1. orthorhombic W₂MoVSe₈ [#25], Va_W⁰ (site 1 of 2), cell size N_atoms = 24: PBEsol+DMFT maximum PM-phase persistent d-shell moment 0.396 μB, largest instantaneous d-shell moment m_inst 1.855 μB
2. tetragonal Pt₂Pd₈MgInGe₂ [#139]: SCAN (remark: doubtful: it includes the strain energy of another functional's geometry) ΔEf -0.54 eV/atom
3. monoclinic HfGeN₂O [#9], (010)-oriented surface, 9.3 Å slab: HSE03 (remark: doubtful: the cells may differ in a second way, such as a distortion that only some of them made, so their differences needn't come from the stated change) calculated band gap Eg 2.45 eV
4. orthorhombic Sr₄SeTe₃ [#65]: HSE06 (remark: doubtful) CBM effective mass 0.35 mₑ
5. trigonal Cd₃HgTe₄ [#156], (112̄0)-oriented surface, 9.2 Å slab: HSE06 valence band maximum below the vacuum level 5.79 eV
6. tetragonal V₂MoRu₃ [#123]: MACE-MPA-0 (machine-learned potential) shear modulus (VRH average) 89.75 GPa, modulus of elasticity (Hill average) 238.3 GPa, C11 341.4 GPa, C12 171.7 GPa, C13 181.1 GPa, C33 327.4 GPa
7. hexagonal Ta₃AsP₂ [#187], S_P, site fraction 1/8: revTPSS (remark: doubtful: it includes the strain energy of another functional's geometry) ΔE_sub -0.05 eV
8. trigonal TaSi₂ (tantalum disilicide) [#153], W_Si, site fraction 1/18: rev-vdW-DF2 electronic DOS in a window of about ±0.4 eV centered on the Fermi energy 0.338 states/eV per atom
9. monoclinic In₂GaBAs₄ [#6], Te_As (site 7 of 8), site fraction 1/16: PBEsol calculated electronic gap between occupied and empty levels 0.000 eV
10. hexagonal ZrTa₂NbN₄ [#187], (112̄0)-oriented surface, 6.0 Å slab: PBEsol electronic DOS in a window of about ±0.2 eV centered on the Fermi energy 0.584 states/eV per atom
11. orthorhombic Ti₃Cu₄Al [#25], Ni_Cu (site 3 of 3), site fraction 1/16: PBEsol ΔE_sub -0.42 eV
12. tetragonal VHfTaO₆ [#102], (100)-oriented surface, 9.5 Å slab: HSE06 valence band maximum below the vacuum level 6.69 eV